Simulation summary

VMo5N3 [P3m1] was studied in DFT-PBEsol, where its volume equals 11.5 Å³ per atom. Within DFT-PBEsol, Pb4HgTe5 [I4/mmm, no. 139] (biaxially strained by -1% in the (001) plane) (remark: doubtful: the average over energy may be far from the value at the Fermi level itself, and can even change the other way) is found to have a density of states within about 0.2 eV of the Fermi level of 0.263 states/eV per atom.